Q: What does HSE06 give for an Os substitutional on Hf in monoclinic hafnia (No. 14) (charge -3, spin 1/2, about C1 symmetry, nucleus: O with 1 Os at 2.08 Å and 3 Hf at 2.10 to 2.22 Å, 2.08 Å from the atom with the most spin) (remark: this charge is never the stable one)?
A: The ¹⁷O A-tensor eigenvalue of smallest magnitude is 2.40 MHz, the ¹⁷O HFC principal value Aii (second largest in magnitude) is -4.27 MHz, the ¹⁷O principal hyperfine coupling constant (largest in magnitude) is 5.50 MHz and the A_iso^core(¹⁷O) is 0.45 MHz.

Task: estimate the HSE06 result for the F-Si pair (F_O–Si_Hf) in HZO (No. 7) (polar orthorhombic phase, Hf and Zr in alternate (001) planes, charge 0, spin 1/2, on the O site with 2 Hf and 1 Zr at a mean 2.11 Å, about C1 symmetry, nucleus: O with 1 Hf at 2.09 Å and 2 Zr at 2.09 to 2.17 Å, 2.53 Å from the atom with the most spin) (remark: this charge is never the stable one).
Answer: ¹⁷O A-tensor eigenvalue of smallest magnitude -28.8 MHz, ¹⁷O HFC principal value Aii (second largest in magnitude) -29.0 MHz, ¹⁷O principal hyperfine coupling constant (largest in magnitude) -42.2 MHz and A_iso^core(¹⁷O) 2.90 MHz